Simulation summary

Task: estimate the vdW-DF3-opt1 result for Sb4SeTe5 (R-3m).
Answer: energy of formation -0.15 eV per atom

Task: estimate the DFT (r2SCAN) result for Ag2 Cl6 Ge1 Sn1 (R3, No. 146).
Answer: energy of formation -0.85 eV per atom

Q: What does DFT (r2SCAN) give for Ge5 Pt4 Si3 (P-43m, No. 215)?
A: The energy of formation is -0.31 eV per atom.

Task: estimate the DFT-PBEsol result for AgSb2Sn (P4mm).
Answer: energy of formation 0.14 eV per atom

Task: estimate the DFT (r2SCAN) result for Lu1 O2 Sc1 Y6 (Fm-3m, No. 225).
Answer: energy of formation -1.19 eV per atom

Task: estimate the rSCAN result for CsTlHfF6 (P312) (remark: doubtful: it includes the strain energy of another functional's geometry).
Answer: energy of formation -3.40 eV per atom

Q: What does PET-MAD-S 1.6 (machine-learned potential) give for Al1 Ca2 Si1 (Amm2, No. 38)?
A: The energy of formation is -0.46 eV per atom.

Task: estimate the MACE-MPA-0 (machine-learned potential) result for LiBa2NbO6 (Fm-3m).
Answer: energy of formation -2.45 eV per atom

Q: What does hybrid DFT (HSE06) give for Fe2Zn2OTe3 (C222) (remark: doubtful: it relaxed to a cell whose proportions differ from the given one's by over 8%)?
A: The energy of formation is -0.52 eV per atom.

Q: What does DFT (LDA) give for Hg4SSeTe2 (P3m1) (remark: doubtful: it includes the strain energy of another functional's geometry)?
A: The energy of formation is -0.13 eV per atom.

Q: What does OFR2 give for As2 B2 Ba1 O7 (R32, No. 155) (remark: doubtful: it includes the strain energy of another functional's geometry)?
A: The energy of formation is -2.15 eV per atom.

Task: estimate the DFT (r2SCAN) result for P4 Se1 Ta4 Te3 (C2, No. 5).
Answer: energy of formation -0.52 eV per atom